DFT results

SnAuNi2 in Fm-3m was studied in PBEsol, where its B_0 equals 173 GPa.